compound  space group  case  theory  result  experiment
diamond cubic Si  Fd-3m  (110) surface, 11.6 Å film, hydrogen-capped  HSE06@PBE  E_vac − E_VBM 5.0 eV  -
ReSTe  R3m  two-dimensional crystal, 3 layers  PBE+D3(BJ)  density of states within about 0.2 eV of the Fermi energy 0.826 states/eV per atom  -
ordered Si₀.₁₂₅Ge₀.₈₇₅  Cm  -  MS2  density of states within about 0.4 eV of the Fermi energy 0.033 states/eV per atom  -
SnPbNb₆  Pm3̄  neutral Nb antisite on the Sn site, 32-atom cell  DFT (PBE)  mean radial displacement of the defect's first coordination shell (positive outward) -0.021 Å; max. displacement of host atoms 0.021 Å  -
ordered In₀.₅Al₀.₅GaO₃  R3  -  MACE-MPA-0+D3(BJ) (machine-learned potential)  formation energy from the elements -2.3 eV per atom  -
GaInSe₃ (112̄0)  R3c  3.4 Å film  r2SCAN meta-GGA  CBM depth below vacuum 5.4 eV  -
Ga₄Ni₃  C2/m  -  PET-OMat-S (machine-learned potential)  lowest optical-branch frequency at the BZ center (negative for an imaginary mode) 81.49 cm^-1  -
wurtzite beryllium oxide (112̄0)  -  5.4 Å film  PBE0@PBE  CBM depth below vacuum 0.8 eV  BeO (P63mc): electron affinity = 1.5 eV